DFT results

We ran r2SCAN on titanium-site tungsten (W$_{\mathrm{Ti}}$) in TiAu$_{2}$ [I4/mmm, #139] (substitution level 1/9) and found that its density of states within about 0.4 eV of the Fermi level is 0.526 states/eV per atom, its spin polarisation near the Fermi level is 39.67 %, its net spin moment of the cell is 4.452 μB and its largest spin moment on one atom is 0.643 μB. We ran HSE12 on lanthanum-site scandium (Sc$_{\mathrm{La}}$) in La$_{2}$RhPt$_{3}$Si$_{4}$ [C222, #21] (substitution level 1/6) and found that its density of states within about 0.4 eV of the Fermi level is 0.346 states/eV per atom. We ran rev-vdW-DF2 on Ta$_{2}$W$_{4}$PS$_{9}$Se$_{2}$ [P1, #1] (distant dopant pair) and found that its density of states within about 0.4 eV of the Fermi level is 0.444 states/eV per atom. When neutral carbon on the nitrogen site (C$_{\mathrm{N}}$) (site 1 of 2) in Hf$_{5}$ZrC$_{4}$N$_{2}$ [P3m1, #156] (periodic cell with 48 atoms) is calculated with rVV10, the density of states within about 0.4 eV of the Fermi level is 0.179 states/eV per atom. We ran BEEF-vdW on MgPd$_{4}$Ag$_{4}$ [I4/mmm, #139] and found that its density of states within about 0.4 eV of the Fermi level is 0.394 states/eV per atom. When Ga substituting for Co in CoCu6Al [Pmmm] (1 in 4) is calculated with PBEsol, the density of states within about 0.4 eV of the Fermi level is 0.477 states/eV per atom, the spin polarisation near the Fermi level is -10.89 %, the net spin moment of the cell is 1.369 μB and the largest spin moment on one atom is 1.331 μB. We ran rVV10 on Te substituting for Se (site 1 of 3) in NbSn2S3Se3 [P3m1] (1 in 12) and found that its density of states within about 0.4 eV of the Fermi level is 0.291 states/eV per atom. We ran rev-vdW-DF2 on SrCaZn$_{2}$Sn$_{2}$ [P3m1, #156] and found that its density of states within about 0.4 eV of the Fermi level is 0.167 states/eV per atom. We ran HSE12s on Mn$_{2}$Ni$_{5}$Si [Pbam, #55] and found that its density of states within about 0.4 eV of the Fermi level is 0.148 states/eV per atom, its spin polarisation near the Fermi level is 47.15 % and its largest spin moment on one atom is 4.084 μB. We ran PBEsol on yttrium-site erbium (Er$_{\mathrm{Y}}$) (next to 1 Ga and 7 Zn) in Y$_{4}$Zn$_{3}$Ga [R-3m, #166] (25% Er substitution) and found that its density of states within about 0.4 eV of the Fermi level is 1.283 states/eV per atom, its spin polarisation near the Fermi level is -38.92 %, its net spin moment of the cell is 2.6 μB and its largest spin moment on one atom is 2.500 μB. We ran vdW-DF3-opt2 on Au$_{5}$Sb$_{3}$ [Pmm2, #25] (remark: doubtful) and found that its density of states within about 0.4 eV of the Fermi level is 0.344 states/eV per atom. When vanadium-site molybdenum (Mo$_{\mathrm{V}}$) (site 1 of 2) in HfTi$_{5}$V$_{2}$N$_{4}$ [Pm, #6] (25% Mo substitution) is calculated with r2SCAN, the density of states within about 0.4 eV of the Fermi level is 0.523 states/eV per atom.